formula & space group & case & method & remark & result \\
\hline
Zr-O bond scission in Zr(OH)₃-OSi(OH)₃ (Zr silicate cluster model) by aqueous HF in the presence of H₃O⁺ & - & reactants plus 3 explicit H2O, preformed etchant complex conc. 1 M, incoming group attaches to the metal first & LC-ωPBE-D3(BJ)/SMD//B3LYP-D4 & this method missed its lab check; the metal has fewer neighbors than in many solids, so may react far more easily than its film; the metal may hold too few waters; ωB97M-V's barriers on metals are below measured ones; forms with a further bridge, which can be much lower, were left out & ΔG‡ at 25 °C (maximum rise in G from the reactants or any prior minimum) 58.6 kJ mol⁻¹; log10 of the per-bond transition state theory rate in s⁻¹ at 25 °C with 1 M preformed etchant complex 2.5 \\
4H-silicon carbide & - & silicon-site magnesium neighboring carbon-site oxygen, 4H polytype, charge -1, spin 1/2, on the hexagonal site of C and the quasi-cubic site of Si, about Cs symmetry, nucleus: O with 2 Si at 1.75 Å and 1 Mg at 2.05 Å, part of the defect, 2.59 Å from the atom with the most spin & HSE & - & PAW-sphere p spin population of the atom 0.014 electrons \\
reaction Hf(N(CH3)2)2Cp(NH)* + H* → Hf(N(CH3)2)Cp(NH)* + HN(CH3)2* on Hf/N-terminated HfN(100) & - & - & harmonic transition-state theory on optB88-vdW//rev-vdW-DF2 & the same calculation in rev-vdW-DF2 missed its lab check on barriers; the barrier may be far too high, as the path may not begin at the reactant's lowest pose & log10 of the forward rate constant in site⁻¹ s⁻¹ at 200 °C and unit coverages -8.8; log10 of the forward rate constant in site⁻¹ s⁻¹ at 300 °C and unit coverages -4.9; log10 of the forward rate constant in site⁻¹ s⁻¹ at 400 °C and unit coverages -2.2; 300 °C reverse rate constant per site at unit coverages, log10(k/s⁻¹) -1.5 \\
reaction Pt(MeCp)(CH3)3(g) + 3/8 CH3OH(g) → Pt(s) + cyclo[C(CH2)CHCHCHCH](g) + 3/2 C2H2(g) + 3/8 CO(g) + 17/4 H2(g) & - & - & ωB97M(2) with measured sublimation enthalpies & the same calculation in ωB97M-V missed its lab check & 298 K reaction enthalpy 4.62 eV \\
am-SiO₂ with 4.1 F per nm² of surface & - & etch step (*O)SiF3 + Cl(g) → *O• + SiClF3(g) (Cl• breaking the last Si-O back bond, from the Si side; once the site has reacted with 1 HF), initial first coordination shell of one Si: F at 1.56, 1.56, 1.57 Å and O at 1.60 Å, in-plane cell area 1.45 nm² & RPBE//r2SCAN+rVV10 & r2SCAN+rVV10 missed its lab check on barriers; one patch of a glass that a learned potential made; one site of one small amorphous model; semilocal DFT tends to lower or remove radicals' barriers; the surface is metastable, as it has a lower form & activation barrier relative to the adsorbed state 0.88 eV; reverse activation barrier relative to the adsorbed products 0.07 eV; overall barrier height with desorption, max(E_j − E_i) for state j after state i 0.99 eV \\
am-HfO₂ with 6.7 F per nm² of surface & - & ligand transfer F* + GaCl3 → Cl* + GaFCl2, which hands Cl to a top Hf atom (originally bonded to 5 F and 1 O), surface unit cell of 1.19 nm² & ωB97M-V//r2SCAN+rVV10 & not checked against measurements; one patch of a glass that a learned potential made; the surface is metastable, as it has a lower form & E(most strongly bound state found) − E(separated reactants) -1.77 eV; reaction energy from the most strongly bound state found to the separated products 2.36 eV \\
Si0.5Ge0.5(100), with OH on each dimer's Si and H on its Ge, on alternate sides of the row & - & etch step (*GeH)(*Si)2Si(OH) + HF(g) + HF(g) → (*GeH)(*Si)SiF(OH) + *SiH + HF(g) (HF breaking the Si-Si back bond, with a second HF as the proton's relay), at the Si that starts bonded to O at 1.66, Si at 2.35, Si at 2.36 and Ge at 2.47 Å, whose 2.35 Å bond breaks, 1.22 nm² cell & transition-state theory on HSE06-D3(BJ)//r2SCAN+rVV10 & r2SCAN+rVV10 missed its lab check on barriers; one random arrangement of the alloy & base-10 logarithm of the first-order rate constant in s⁻¹ for reaction of the adsorbed reactant at 25 °C -13.2; base-10 logarithm of the first-order rate constant in s⁻¹ for reaction of the adsorbed reactant at 250 °C -2.2; base-10 logarithm of the first-order rate constant in s⁻¹ for reaction of the adsorbed reactant at 600 °C 3.7 \\
gas-phase reaction NbF₂I₃ + HI → NbFI₄ + HF & - & - & transition-state theory with Eckart tunneling on PW6B95-D3(BJ)//ωB97X-D3(BJ) & the same calculation in ωB97M-V missed its lab check on rates & log10(k_∞/cm³ molecule⁻¹ s⁻¹) at 100 °C -20.3; log10(k_∞/cm³ molecule⁻¹ s⁻¹) at 200 °C -18.9; log10(k_∞/cm³ molecule⁻¹ s⁻¹) at 300 °C -17.9; log10(k_∞/cm³ molecule⁻¹ s⁻¹) at 400 °C -17.3 \\
an N vacancy near the interface of Si3N4 on the polar faces of GaN & - & 1.4 Å into the GaN from interface 1, the Ga face, (0001), of GaN against Si3N4, at a site bonded to 4 Ga, Fermi level at the VBM of GaN, against N2 molecules & HSE & one site in one model; a lower state of another sort isn't counted; not checked against measurements & E_form(q = -1) 7.06 eV \\
ScAl₇N₈ & Cm, No. 8 & aluminum-site rhenium, ordered compound, not a random alloy, Wyckoff site 2a, 4 × N at d_avg = 1.91 Å & r2SCAN with HSE06 band edges & spin-orbit coupling matters here, and is left out; less sure for a partly filled d or f shell; an unsure finite-size correction; the host's gap may be too narrow & (2+/3+) CTL above the VBM 1.08 eV; (2+/3+) CTL below the CBM 4.27 eV \\
CH₃OH* → CH₃* + OH* on CO-precovered Ru(101̄5) (8.9 CO/nm²) & - & 1.35 nm² surface supercell & harmonic transition-state theory on RPBE//rev-vdW-DF2 & the layer rearranges into a higher form than its reference, and a lower one may exist; the search may have missed a lower arrangement of the layer & 300 °C reverse rate constant per site at unit coverages, log10(k/s⁻¹) 0.3; log10(reaction probability per collision from the gas) at 300 °C, site blocking by the layer ignored -20.2 \\
O adsorbed at 1.5 per nm² on H-terminated Ge(110) (one H on each top Ge) & - & removal of one surface atom as Ge(g), surface unit cell of 1.36 nm² & RPBE//r2SCAN+rVV10 & not checked against measurements; an upper bound & lowest removal energy found among the sites, with any ligands supplied by the surface 4.88 eV \\
fluorinated α-Al₂O₃(0001) with 10.2 F/nm² & - & ligand transfer F* + BCl3 → Cl* + BFCl2, which hands Cl to a top Al atom (originally bonded to 2 O and 2 F; already with 1 Cl in place of as many F), surface unit cell of 1.37 nm² & ωB97M-V//r2SCAN+rVV10 & r2SCAN+rVV10 missed its lab check on barriers; a lower path may exist; the saddle may be that of another motion; the starting surface has a lower form & activation barrier relative to the adsorbed state 2.46 eV; TS energy relative to separated reactants 1.94 eV; reverse activation barrier relative to the adsorbed products 1.67 eV; overall barrier height with desorption, max(E_j − E_i) for state j after state i 2.46 eV \\
cubic boron arsenide & - & boron-site bismuth & DD-RSH-CAM & spin-orbit coupling matters here, and is left out & (+/2+) CTL above the VBM 0.64 eV; (+/2+) CTL below the CBM 1.16 eV; (0/+) CTL above the VBM 1.10 eV; (0/+) CTL below the CBM 0.70 eV \\
a Ga dangling bond (backed by three N) near the interface of HfO2 on GaN(0001) & - & 0.7 Å into the GaN from interface 1, the Ga face, (0001), of GaN against HfO2, total charge 0, reaction: Ga-H + HF → Ga-F + H2 & r2SCAN + harmonic transition-state theory & one path at one site in one model; only H's modes are counted, with one too many at the saddle; no tunnelling; not checked against measurements & KIE (k_H/k_D) of the forward reaction at 125 °C 0.7; KIE (k_H/k_D) of the forward reaction at 400 °C 0.8; deuterium kinetic isotope effect (k_H/k_D) for the backward reaction at 125 °C 0.8; deuterium kinetic isotope effect (k_H/k_D) for the backward reaction at 400 °C 1.0 \\
bare GaP(110) & - & etch step (*P)2(*PF)GaF → the surface without it + GaF(g) (GaF leaving; once the site has reacted with 1 F2), 1.25 nm² cell & r2SCAN+rVV10 & a structure isn't fully relaxed; it's only for a move to another site; its electronic state is in doubt; the saddle may be that of another motion & ΔZPE of the barrier -0.07 eV \\
pristine β-Si₃N₄(0001) & - & C atom (bonded to 3 H and Si; one of 3 alike) of intact adsorbed SiMe3(NMe2), at a coverage of 0.67/nm² & r2SCAN ΔSCF on r2SCAN+rVV10 geometries & not checked against measurements; the surface is metastable, as it has a lower form; at best metastable, as a reacted form is lower & C 1s BE shift referenced to C attached to 3 H and one Si in TMSDMA vapor 0.46 eV \\
a-Ga-Zn-O (cation ratio Ga:Zn = 5:1) & - & Ga atom (bonded to 4 O; 3.06 Å from the defect) at interstitial H (charge +1; as a hydroxyl; nearest metals Ga at 2.4 Å, Ga at 2.5 Å, Ga at 2.9 Å, Ga at 3.1 Å and Zn at 3.3 Å) & HSE06 on r2SCAN geometries & such values missed their lab check; a learned potential made the glass & C_Q(⁷¹Ga) 9.5 MHz \\
wurtzite zinc oxide & P6₃mc, No. 186 & oxygen-site nitrogen neighboring interstitial hydrogen, μ_tot(q = +1) = 1 μB, μ_tot(q = 0) = 0 μB, q = +1 in a metastable atomic configuration & HSE06 + one-dimensional multiphonon theory & from an extrapolated curve; such values missed their lab check badly, and real capture can be far faster & σ_p (direct multiphonon, 300 K, q = 0) 1.7e-15 cm²; σ_p (direct multiphonon, 150 K, q = 0) 4.7e-16 cm²; σ_p (direct multiphonon, 450 K, q = 0) 3e-15 cm²; hole trapping coefficient at 300 K via direct multiphonon emission, trap charge state 0 prior to capture 1.5e-08 cm³/s; activation energy of the hole capture cross section near 300 K for charge state 0 0.04 eV \\
fluorinated m-ZrO₂(1̄11) with 18.0 F/nm² & - & ligand transfer F* + AlCl(CH3)2 → Cl* + AlF(CH3)2, which hands Cl to a top Zr atom (originally bonded to 5 F and 3 O; already with 2 Cl in place of as many F), surface unit cell of 1.33 nm² & rev-vdW-DF2//r2SCAN+rVV10 & not checked against measurements; the ligand ends on another atom; the starting surface has a lower form; the surface is metastable, as it has a lower form & energy of reaction between the separated reactants and the separated products 0.10 eV; desorption energy of the product molecule 0.89 eV \\
the reaction Ir(MeCp)(chd)* → Ir(chd)* + (MeCp)* on Ir(100) & - & chd: 1,3-cyclohexadiene & rev-vdW-DF2 & this method missed its lab check & E_TS relative to the gas-phase reactant -3.95 eV \\
bare Au(111) & - & ordered monolayer of the amine C12H27N (R-NH2 → RNH2*, R = dodecyl), 4.58 molecules per nm², 1 per cell & rev-vdW-DF2 & this kind of calculation missed its lab check; such changes were mostly too negative; without the herringbone reconstruction & coating-induced work function change -2.79 eV \\
7-cation-layer free-standing (0001) slab of hexagonal wurtzite GaN (P63mc) & - & 2×2 lateral cell, 3 adsorbed OH⁻ on the positive polar face and 3 H⁺ on the negative one, 1 Al on Ga sites per 35 Å² in the first cation layer of the negative face & r2SCAN+rVV10 & not checked against measurements & mean doping-induced bond-vector change in cation layer 7 from the positive polar face 0.04 angstrom \\
bare Cu(100) & - & ordered monolayer of the alkyne C8H6 (R-C≡CH → RCC* + ½ H2, R = phenyl), 5.26 molecules per nm², 2 per cell & optB88-vdW on rev-vdW-DF2 geometries & this kind of calculation missed its lab check; such changes were mostly too negative; noisy by about 0.05 eV & coating-induced work function change -1.66 eV \\
zinc-blende ZnSe & - & selenium-site vacancy, charge 0, atom: Se with 4 Zn at 2.38 to 2.48 Å, 4.0 Å from the defect & PBEsol ΔSCF on r2SCAN geometries & such values missed their lab check, which had only other elements & binding-energy shift of the Se 3d photoemission peak from its position in the defect-free material 0.15 eV \\
Si(100)-(2×1), with one NH2 and one H on each dimer, and every NH2 on the same side of the row & - & band of the rock of NH2 bonded to Si (3 modes per cell) at the reacting site after the step N-H* + MoO2Cl2 → N-MoO2Cl* + HCl, 1.2 nm² cell & r2SCAN+rVV10 & the product may have lower forms & contribution of the assigned motion to the band 74 % \\
Rh(CH₂CHCH₂)(CO)₂* → Rh(CH₂CHCH₂)(CO)* + CO* on CH₂CHCH₂-precovered Rh(211) (1.9 CH₂CHCH₂/nm²) & - & 1.07 nm² surface supercell & RPBE//rev-vdW-DF2 & the layer rearranges into a higher form than its reference, and a lower one may exist & activation energy from the adsorbed reactant 0.23 eV; E_TS relative to the gas-phase reactant -0.71 eV; E_TS(covered) − E_TS(clean), both relative to the gas phase 1.54 eV \\
HZO & Pc, No. 7 & hafnium-site germanium, net magnetization 0 μB (q = 0), 1 μB (q = -1) & DD-r2SCAN & one charge is never the lowest (negative U); one vibration describes it poorly; such values missed their lab check & Huang-Rhys parameter for charge state 0, from the relaxed geometry of charge state -1 46; effective vibrational quantum ħΩ at charge 0 along the generalized coordinate Q between charge states 0 and -1 40 meV; effective vibrational quantum ħΩ at charge -1 along the generalized coordinate Q between charge states 0 and -1 29 meV \\
transition state of the gas-phase oxidative addition Ru(cod)(CO)2 + H2O → RuH(cod)(OH)(CO)2 & - & singlet path; cod: 1,5-cyclooctadiene & ωB97X-D3(BJ) & - & imaginary frequency magnitude 1356 cm^-1; q_Hirshfeld (first reactant fragment) 0.18 e \\
bilayer of BiTeI (I-Bi-Te from the bottom) on BiTeI (Te-Bi-I from the bottom) in AbC AbC stacking & - & anion positions in capital letters, lowest atomic plane first & optB86b-vdW & not checked against measurements; sensitive to the choice of valence shells & interlayer separation measured between the facing planes of atoms 3.275 angstrom \\